First-principles data

Crystal & Case & Method & Remark & Result \\
\hline
p(2×2) asymmetric-dimer phase of bare Ge(100) & band of the skeletal bend at N bonded to two C, Ge and Hf (mixed with the Ge-N stretch of N bonded to two C, Ge and Hf; skeletal bend at Hf bonded to two Ge and three N; one mode per cell) at the reacting site after the step Hf(NMe2)4 → Hf(NMe2)3* + NMe2*, 1.3 nm² cell & r²SCAN+rVV10 & not checked against measurements; the product may have lower forms & IR intensity per cell from the dynamic dipole normal to the surface 3.0 km/mol \\
MgF$_2$(110) & ligand transfer F* + SiCl(CH3)3 → Cl* + SiF(CH3)3, which hands Cl to a top Mg atom (originally bonded to 5 F), 1.58 nm² cell & r²SCAN+rVV10 & not checked against measurements; the ligand ends on another atom & overall reaction energy, separated reactants to separated products -0.05 eV; product desorption energy 0.65 eV \\
InGaZnO4 (R3m) with Ti on 4% of the In sites (4.9×10²⁰ cm⁻³) & crystal with Ga and Zn in separate layers, periodic array of neutral dopants, at the undoped r2SCAN lattice, no spin-orbit coupling & TASK on r²SCAN geometries & not checked against measurements; one dopant per cell can't show mixed charge states; dopant states pin the Fermi level, so the carrier count is an estimate & no. of mobile electrons per dopant atom 0.84 \\
a single In adatom on bare WC(0001), ending in W & - & r²SCAN+rVV10 & this method missed its lab check on metal adatoms & adatom binding energy relative to the free atom (negative = bound) -3.014 eV \\
(101) face of alpha-cristobalite SiO$_2$ carrying 4.9 hydroxyls per square nanometre as single silanols & surface O atom (bonded to H and Si, and to In of the adsorbate; donating an H bond to O; 0.1 Å below the adsorbate-free surface's top heavy atom) beside the adsorbed product of the step O-InCl2* + Sb(SiMe3)3 → O-InCl(Sb(SiMe3)2)* + SiMe3Cl (earlier: InCl3 monomer binds at O-H and loses Cl as HCl), coverage 0.61 per nm² & r²SCAN+rVV10 & the product may have lower forms & oxygen–hydrogen bond length 0.98 angstrom; oxygen–silicon bond length 1.67 angstrom; surface–adsorbate O–In bond length 2.33 angstrom; length of the hydrogen bond donated to oxygen, measured between H and the acceptor 2.17 angstrom \\
Al on Si's site with added H near the interface of nitrided SiO2 on the polar faces of 4H-SiC & 5.8 Å into the 4H-SiC from interface 1, the Si face, (0001), of 4H-SiC against nitrided SiO2 & TASK & one site in one model; a metastable level in HSE06; the same calculation in HSE06 missed its lab check & defect level (-1/-2) above E$_V$ of 4H-SiC 1.40 eV \\
zinc-blende Si$_{0.5}$Ge$_{0.5}$ & Se substitutional on Si, an ordered alloy, charge +1, spin 1/2, about Td symmetry, nucleus: Si with 4 Ge at 2.38 to 2.40 Å, 2.38 Å from the atom with the most spin, mean of 12 alike & r²SCAN on HSE06 geometries & - & net spin within the atom's Voronoi cell 0.008 electrons \\
a-InGaZnO (In:Ga:Zn = 2:1:2) & O atom (bonded to 3 In and 1 Ga; 2.72 Å from the defect) at an O vacancy holding two H (charge 0; as two H on metals; the missing O was bonded to 1 In, 1 Ga and 1 Zn; nearest metals Ga at 1.7 Å, Zn at 2.1 Å, In at 2.2 Å, Zn at 3.4 Å and Ga at 3.5 Å) & HSE06 on r²SCAN geometries & such values missed their lab check; a learned potential made the glass & C_Q(¹⁷O) 2.67 MHz \\
clean TiN(100) surface & Cl atom (bonded to Ge, and to Ti of the surface; one of 4 alike) of intact adsorbed GeCl4, coverage 0.86 per nm² & r²SCAN on r²SCAN+rVV10 geometries & partly dissociated, with a bond stretched by over 18% & ground-state Bader charge of Cl -0.65 e; Bader charge of Cl with the core hole (hole charge included) -0.03 e; increase in the adsorbate's Bader electron population with the core hole (an overestimate of the charge transfer) 0.51 \\
the aqueous oxidation of the Ge-Ge bond of Ge(OH)2F-GeH3 (a cluster model of germanium) by H2O2 & 3 further explicit waters, etchant at 1 mol/L, multistep oxidation & ωB97M-V/SMD//B3LYP-D4 & this method missed its lab check; in ωB97M-V/SMD it lies below a neighboring minimum, so is no barrier from that side & ΔG at 25 °C from the separated reactants to the first transition state (Ge–O bond formation with hydrogen transfer) 48.6 kJ mol⁻¹ \\
Si(100)-(2×1), with one H on each dimer atom & reaction Si-H* + SiH2Me2 → Si-SiHMe2* + H2 (ligand exchange on a hydrogen-ended surface), 1.18 nm² cell & transition-state theory on HSE06-D3(BJ)//r²SCAN+rVV10 with a CCSD(T) cluster correction & not checked against measurements & log10 of the pseudo-first-order rate constant (s⁻¹) for reaction of a free site with the gas at 1 Torr and 100 °C -28.7; log10 of the pseudo-first-order rate constant (s⁻¹) for reaction of a free site with the gas at 1 Torr and 200 °C -22.1; log10 of the pseudo-first-order rate constant (s⁻¹) for reaction of a free site with the gas at 1 Torr and 300 °C -17.8; log10 of the pseudo-first-order rate constant (s⁻¹) for reaction of a free site with the gas at 1 Torr and 400 °C -14.7; log10(k$_f$/s⁻¹) at 100 °C starting from the adsorbed pre-reaction complex -22.1; log10(k$_f$/s⁻¹) at 200 °C starting from the adsorbed pre-reaction complex -14.7 \\
non-crystalline Ga-Zn oxide of metal composition Ga:Zn = 1:5 & Ga atom (bonded to 4 O; 2.46 Å from the defect) at interstitial H (charge +1; as a hydroxyl; nearest metals Zn at 2.4 Å, Ga at 2.5 Å, Zn at 2.6 Å, Ga at 2.6 Å and Zn at 2.8 Å) & LAK on r²SCAN geometries & such values missed their lab check; a learned potential made the glass & ⁷¹Ga quadrupolar coupling constant C_Q 15.2 MHz \\
an intermediate of the gas-phase ligand exchange Cu(acac)2 + SiCl4 → Cu(acac)Cl + SiCl3OC(CH3)(CHC(CH3)(O)) & doublet, with both the old and the new bonds; acac: acetylacetonate & ωB97X-D3(BJ) & - & distance between the Si and O atoms that become bonded in the reaction 1.69 angstrom; bond order (Mayer) of the Si–O bond formed on going from reactants to products 0.97 \\
H_i defect in amorphous Ga-Zn oxide, cation ratio Ga:Zn = 2:1 & Fermi level at the conduction band minimum, against ½H2 & HSE06 & a learned potential made the glass; the activation energy is too high, to judge by measurements & standard deviation across samples of the minimum formation energy plus long-range diffusion barrier, charge +1 0.19 eV \\
Lu-doped layered hexagonal GaN (33.3% of cation sites, layers held flat) & clamped to the wurtzite phase's (0001) plane at 0% biaxial strain, one quasi-random Ga32Lu16N48 cell & HSE06 on r²SCAN+rVV10 geometries & not checked against measurements & energy above the wurtzite film 358.8 meV per formula unit \\
amorphous MgAl2O4 & one Ar atom, at one cell's lowest site, centred 2.36 Å from the nearest atom of the undisturbed glass, closest contact Ar to Mg 2.55 Å & rev-vdW-DF2 on r²SCAN+rVV10 geometries & not checked against measurements; a learned potential made the glass; bonds of the glass change & solution energy (relative to the free gas, negative if bound) 0.82 eV \\
As dangling bond (backed by one Al, one Ga and one In) with added Br near the interface of Al$_2$O$_3$ on As-terminated In$_{0.5}$Ga$_{0.5}$As(001) & 0.8 Å into the In0.5Ga0.5As from interface 2, the lower As-terminated (001) face of In0.5Ga0.5As against Al2O3 & HSE06 & one site in one model; shallow levels aren't counted; a lower structure may be missing; the passivant doesn't stay bonded at the defect; the defect moves or rebonds away from this site & defect charge q stable over the whole In$_{0.5}$Ga$_{0.5}$As bandgap -1 e \\
non-crystalline Ga-Zn oxide of metal composition Ga:Zn = 1:2 & O atom (neighbours Ga at 1.84 Å (which has 4 O), Zn at 1.89 Å (4 O), Zn at 1.92 Å (4 O); H at 2.26 Å; 2.26 Å from the defect) at interstitial H (charge -1; as H on metal; nearest metals Ga at 1.5 Å, Ga at 2.6 Å, Zn at 2.9 Å, Zn at 3.0 Å and Ga at 3.1 Å) & r2SCAN & not checked against measurements; a learned potential made the glass; usually not the lowest form at this charge; includes a lasting rearrangement of the glass; without the cell's charged background, about 0.2 eV higher per unit of positive charge; with the core hole its sign may differ & initial-state chemical shift of the O 1s binding energy from its mean in the defect-free film -0.55 eV; initial-state O 1s core-level binding energy shift relative to the same atom in the defect-free structure -1.78 eV \\
reaction Co(tmeda)Cl2* → Co(CH3N(CH3)CH2CHN(CH3)CH3)Cl2* + H* on Si-terminated CoSi2(111) & tmeda: tetramethylethylenediamine & r²SCAN+rVV10//rev-vdW-DF2 & the same calculation in rev-vdW-DF2 missed its lab check; the barrier may be far too high, as the path may not begin at the reactant's lowest pose; only an estimate, as no saddle converged & E$_a$ from the adsorbed reactant 1.46 eV; TS energy vs. gas-phase reactant -0.84 eV \\
single-layer PtSe$_2$ stacked on polar single-layer Al$_2$Se$_3$ with the α-In$_2$Se$_3$ structure & 1×1 on 1×1 cells, the polar layer strained to fit, the polar layer's dipole away from PtSe2, which lies on its sixfold side & rev-vdW-DF2 with spin-orbit coupling & not checked against measurements & energy of the top of the valence band measured from the vacuum level on the upper side, at 0.28 of the distance from Γ to K -5.686 eV; layer 1 contribution to the VBM (layers counted from the bottom) 11 %; layer 2 contribution to the VBM (layers counted from the bottom) 89 %; CBM at M vs. vacuum (top surface) -5.109 eV; layer-projected weight of the conduction band minimum (CBM) on layer 1 from the bottom 96 %; layer-projected weight of the conduction band minimum (CBM) on layer 2 from the bottom 4 % \\
monolayer of In$_2$S$_2$Se adopting the α-In$_2$Se$_3$ structure, layer sequence Se–In–S–In–S from top to bottom & the polar form is the one with its fourfold metal below, lowest form kept from a search in a 3×1 cell, on the polar form's lattice, space group P1 & r²SCAN+rVV10 & not checked against measurements; only roughly relaxed, and may have returned to the polar or another known form & energy relative to the polar phase -9.00 meV per 5-atom cell; magnitude of the electrostatic potential step across it 0.02 V; out-of-plane distance Δz between the two surface atomic planes 6.25 angstrom \\
antipolar o-Hf$_{0.5}$Zr$_{0.5}$O$_2$ (Pbca) with 6.25% Sr cation substitution compensated by 3.12% vacancies on the O sublattice & clamped to the polar phase's (111) plane at 0% biaxial strain, in its own lowest orientation, one quasi-random Hf15Zr15Sr2O62 cell & HSE06 on r²SCAN+rVV10 geometries & not checked against measurements & E$_{HOMO}$ − E$_{HOMO}$(polar Pca2_1 film), anion-aligned -0.11 eV; CBO with respect to the polar Pca21 film, aligned at the anions 0.23 eV \\
surface reaction of adsorbed TiCl$_4$ with adsorbed H, giving adsorbed TiCl$_3$ and HCl, on Si-terminated C54-TiSi$_2$(111) carrying 17.6 pre-adsorbed H per nm² & 1.36 nm² cell & RPBE//rev-vdW-DF2 & the surface itself rearranges; the layer has a lower arrangement that the search missed; the barrier may be too high, as the path starts above the reactants' lowest state; the layer rearranges into a higher form than its reference, and a lower one may exist; the search may have missed a lower arrangement of the layer; may include a further rebuilding of the surface & activation energy E$_a$ (reference: reactants adsorbed separately) 2.09 eV \\
a-InGaZnO (In:Ga:Zn = 4:1:1) & O atom (bonded to 2 In, 1 Ga and 1 Zn; 3.03 Å from the defect) at interstitial H (charge -1; as H on metal; nearest metals In at 1.8 Å, In at 2.1 Å, Zn at 3.0 Å, In at 3.1 Å and In at 3.4 Å) & LAK on r²SCAN geometries & such values missed their lab check; a learned potential made the glass; usually not the lowest form at this charge & C_Q(¹⁷O) 3.39 MHz \\